trivalent silicon defect bonded to three carbon atoms near the interface of SiO2 on the polar faces of 4H-SiC, 0.8 Å into the 4H-SiC from interface 1, the Si face, (0001), of 4H-SiC against SiO2, total charge 0, reaction: Si-H → bare Si + H in a nearby bond | HSE06 hybrid DFT (remark: one path at one site in one model; the bonds that change differ from those named; an end point may not be fully relaxed; the path dips below its end; this method missed its lab check) | energy of the final state relative to the neutral passivated site alone 2.2 eV